Compound; Symmetry; Functional; Conduction-band effective mass [m0]
CsLa2Ag3S5; Cmcm; r2SCAN+rVV10; 0.34